Within ωB97X-V, an intermediate complex in the gas-phase oxidative addition reaction of Mo(CO)₅ with HBr yielding MoHBr(CO)₅ (singlet, with both the old and the new bonds) is found to have a Hirshfeld group charge Q of the atoms originating from the first reactant of -0.08 e.
the reactant complex of the gas-phase oxidative addition Ru(PhEt) + PH3 → RuH(PhEt)(PH2) (triplet; PhEt: ethylbenzene) was studied in ωB97X-D3(BJ), where its Hirshfeld group charge Q of the atoms originating from the first reactant equals -0.03 e and its integrated spin density on the atoms of reactant 1 equals 1.82.